DFT results

| Formula | Symmetry | Case | Method | Computed band gap [eV] |
|---|---|---|---|---|
| GaAl₂P₂Sb | Imm2 | cell parameters taken from GaAl₂P₂As | PBEsol0 | 1.99 |